First-principles data

Crystal; Case; Theory; Remark; Result
F-Si(100) surface (2×1, 1 F on each dimer atom); "etch step (*O)(*Si)(*SiF)SiF + HF(g) → (*O)(*Si)SiF2 + *SiHF (HF breaking the Si-Si dimer bond; O inserted in one of its back bonds), 1.18 nm² cell"; r2SCAN+rVV10; its k-points omit Γ, so the gap may be too wide; "highest occupied level of the slab (before the step, relative to vacuum) -6.86 eV; lowest unoccupied level of the slab (before the step, relative to vacuum) -5.20 eV"
amorphous SiO2 surface bearing 4.1 OH per square nanometer; "etch step (*O)Si(OH)3 + H2O(g) + H2O(g) → *OH + H2O(g) + Si(OH)4(g) (H2O breaking the last Si-O back bond, with a second H2O as the proton's relay; once the site has reacted with 2 H2O), at the Si that starts bonded to O at 1.61, O at 1.61, O at 1.63 and O at 1.65 Å, whose 1.63 Å bond breaks, 1.45 nm² cell"; r2SCAN+rVV10; "one patch of a glass that a learned potential made; one site of one small amorphous model; the surface is metastable, as it has a lower form"; "highest occupied level of the slab (before the step, relative to vacuum) -8.03 eV; lowest unoccupied level of the slab (before the step, relative to vacuum) -1.81 eV; change in the cell's outward dipole (at the transition state, from the surface before the step) 0.06 e Å"